Computed values

LiY4Cr3Sn4 [#186]
functional: DFT (PBE)
formation enthalpy: -0.35 eV/atom

cubic scandia [#206]
functional: DFT (r2SCAN)
remark: doubtful: it includes the strain energy of another functional's geometry
formation enthalpy: -3.89 eV/atom
experimental value: formation enthalpy = -1908 kJ/mol (cubic, 298 K)

HgZnTe2 [#115]
functional: SCAN
formation enthalpy: -0.31 eV/atom

TaVRu2 [#123]
functional: DFT (r2SCAN)
remark: doubtful: it includes the strain energy of another functional's geometry
formation enthalpy: -0.31 eV/atom

NbV [#65]
functional: MACE-MPA-0 (machine-learned potential)
formation enthalpy: 0.06 eV/atom

cubic hafnia [#225]
functional: PW91
remark: doubtful: it includes the strain energy of another functional's geometry
formation enthalpy: -3.45 eV/atom
experimental value: HfO2 (monoclinic, P21/c): formation enthalpy = -3.9547 eV/atom (298 K)

ZnIn6SiN8 [#156]
functional: DFT (LDA)
remark: doubtful: it includes the strain energy of another functional's geometry
formation enthalpy: -0.49 eV/atom

Pd3Ni3GeSi2 [#174]
functional: DFT (PBE)
remark: doubtful: it includes the strain energy of another functional's geometry
formation enthalpy: -0.56 eV/atom